compound & space group & system & theory & remark & work function φ [eV] \\
\hline
Ni$_5$Ge (100) & C2/m & d$_{slab}$ = 7.4 Å & r²SCAN+rVV10 & - & 4.46 \\
SnGeBi4Se8 & Cm & sheet, 2 layers & LDA & doubtful: the k-mesh, or the interpolation on it, may be too coarse & 5.82 \\
Ca2AgGaN & P21/m & (001) surface, 7.4 Å film & r2SCAN & - & 2.43 \\
InSbGeTe4 & - & Cd substituting for In in a sheet, 1 in 4 & HSE06 & doubtful & 5.16 \\